{"compound": "(110) ZnHfN2 surface", "space_group": "I-42d", "system": "6.6 Å film", "method": "EV93", "ionization potential (IP) [eV]": 3.36}
{"compound": "Cu2ZnSiSe4", "space_group": "I-42m", "system": "gallium dopant on a zinc site (GaZn), 1 in 4", "method": "DFT-r2SCAN", "lattice parameter along the a axis [angstrom]": 5.582, "length of lattice vector c [angstrom]": 10.97, "average bond length at the dopant site (4 nearest neighbors) [angstrom]": 2.549, "atomic volume change ΔΩ/Ω0 [%]": 1.126}
{"compound": "CrSb3S8", "space_group": "R-3m", "system": "2D sheet, 1 layer", "method": "rVV10", "N(E) within ~0.2 eV of EF [states/eV per atom]": 0.406, "electron spin polarization in an energy window around EF [%]": -8.18, "maximum atom-resolved spin moment [μ_B]": 2.005}
{"compound": "La4Ti3O12", "space_group": "R-3", "system": "P substituting for O (4-fold site), 1 in 24", "method": "r2SCAN+D3(BJ)-ATM", "remark": "doubtful: it includes the strain energy of another functional's geometry", "substitutional energy [eV]": 6.96}
{"compound": "(100) Ag2Zn2Sn surface", "space_group": "P4/mbm", "system": "11.8 Å film", "method": "DFT-r2SCAN", "surface energy γ [J/m^2]": 0.53}
{"compound": "rock-salt PbSe", "space_group": "Fm-3m", "method": "DFT-PBEsol", "median optical excitation energy [eV]": 2.310}
{"compound": "Sr2In", "space_group": "P31m", "system": "magnesium dopant on an indium site (MgIn) (6-fold site), 1 in 9", "method": "DFT-PBEsol", "N(E) within ~0.4 eV of EF [states/eV per atom]": 0.983}
{"compound": "La2MnAuN", "space_group": "P4/mmm", "system": "neutral vacancy on the lanthanum sublattice (VLa), 30-atom cell", "method": "DFT-r2SCAN", "maximum change in position of a host atom [angstrom]": 0.167}
{"compound": "(001) VO surface", "space_group": "P4/nmm", "system": "8.9 Å film", "method": "PBEsol+U", "N(E) within ~0.2 eV of EF [states/eV per atom]": 0.284, "electron spin polarization in an energy window around EF [%]": -69.41, "maximum atom-resolved spin moment [μ_B]": 2.088}
{"compound": "La3RhAu", "system": "(110) slab, about 12 Å thick (on the ordered crystal's own axes), with Y for the outermost La", "method": "DFT-PBEsol", "vacuum work function [eV]": 3.10}
{"compound": "Y3PSb2", "space_group": "Fmmm", "method": "DFT-r2SCAN", "θD from elastic constants [K]": 315.2}
{"compound": "(100) SnHg3S4 surface", "space_group": "I-42m", "system": "9.0 Å film", "method": "optB88-vdW", "remark": "doubtful: it includes the strain energy of another functional's geometry", "surface energy γ [J/m^2]": 0.75}